{"formula": "Y4Sb3", "sg": "I-43d", "xc": "r²SCAN+rVV10", "average atomic basin volume of yttrium from Bader analysis [Å3]": 18.0, "average atomic basin volume of antimony from Bader analysis [Å3]": 40.6}
{"formula": "Ba₂Sr₃Ca₉", "sg": "Immm", "xc": "DFT (r2SCAN)", "average atomic basin volume of barium from Bader analysis [Å3]": 45.2, "average atomic basin volume of strontium from Bader analysis [Å3]": 39.5, "average atomic basin volume of calcium from Bader analysis [Å3]": 55.7}